1. ordered In0.25Ga0.5Al0.25P in P3m1, in the unit cell of InGa2AlAs4: GW (G0W0 from HSE06) calculated VBM–CBM gap 1.78 eV
2. α-PbO2-type SnO2 in Pbcn, +0.8% biaxial strain in the (001) plane: DFT (PBEsol) strain energy 1.423 meV per atom, average in-plane stress (σ_xx + σ_yy)/2 (tensile > 0) 2.359 GPa